crystal, symmetry, system, functional, remark, result, experiment
B₂NP, No. 156, -, PBE, doubtful, mean electronic relative permittivity 8.062, -
B1 sodium bromide, -, at a pressure of 8 GPa, PBEsol, -, mean electronic relative permittivity 3.211; long-wavelength refractive index (mean over directions) 1.792; birefringence (extraordinary less ordinary index) 0.000, "NaBr (Fm-3m) at ambient pressure: refractive index 1.631 (at 750 nm); NaBr (NaCl structure, Fm-3m) at ambient pressure: electronic permittivity 2.6 (290 K)"